According to N12, Ti₂SeS in P-3m1, #164 (4 + 4 superlattice) has an average DOS within approximately ±0.4 eV of the Fermi level of 0.579 states/eV per atom.
According to PBEsol, intermetallic TaTiCo₂ in Pmmm, #47 (3 + 3 superlattice) (remark: doubtful) has an average DOS within approximately ±0.4 eV of the Fermi level of 1.134 states/eV per atom, a spin polarization near EF of 8.36 % and a largest local magnetic moment (spin contribution) of 0.823 μB.
According to LAK, the titanium palladium germanide TiPdGe in Pnma, #62 (remark: doubtful: the average over energy may be far from the value at the Fermi level itself, and can even change the other way) has an average DOS within approximately ±0.4 eV of the Fermi level of 0.392 states/eV per atom.
According to HSEsol, Ti4CrMoCo2 in P4/mmm (1 + 1 superlattice) has an average DOS within approximately ±0.4 eV of the Fermi level of 0.534 states/eV per atom, a spin polarization near EF of -13.44 % and a largest local magnetic moment (spin contribution) of 2.874 μB.
According to HSE06, Nb₅RuSiGe in Pmm2, #25 (1 + 1 superlattice) has an average DOS within approximately ±0.4 eV of the Fermi level of 0.368 states/eV per atom.
At the LDA level, Ba₂CrWNi₂As₄ in C222, #21 (1 + 1 superlattice) shows an average DOS within approximately ±0.4 eV of the Fermi level of 0.636 states/eV per atom, a spin polarization near EF of 11.05 % and a largest local magnetic moment (spin contribution) of 2.833 μB.
According to WC, Ta3Nb3Zn2 in R32 (1 + 1 superlattice) has an average DOS within approximately ±0.4 eV of the Fermi level of 1.263 states/eV per atom.
At the BEEF-vdW level, intermetallic Fe₂CoNi₂Ir₇ in Cmmm, #65 (1 + 1 superlattice) shows an average DOS within approximately ±0.4 eV of the Fermi level of 1.152 states/eV per atom, a spin polarization near EF of 2.23 % and a largest local magnetic moment (spin contribution) of 2.527 μB.
According to PBEsol, intermetallic AlGa in C2/m, #12 (2 + 2 superlattice) (remark: doubtful: it relaxed to a cell whose proportions differ from the given one's by over 8%) has an average DOS within approximately ±0.4 eV of the Fermi level of 0.396 states/eV per atom.
According to WC, fluorite-type PtAl2 in Fm-3m has an average DOS within approximately ±0.4 eV of the Fermi level of 0.394 states/eV per atom.
At the HSE03 level, the manganese vanadium silicide Mn₂VSi in F-43m, #216 (remark: doubtful) shows an average DOS within approximately ±0.4 eV of the Fermi level of 0.281 states/eV per atom, a spin polarization near EF of -76.95 % and a largest local magnetic moment (spin contribution) of 3.554 μB.
According to LDA, intermetallic LiCu₃ in I4/mmm, #139 has an average DOS within approximately ±0.4 eV of the Fermi level of 0.287 states/eV per atom.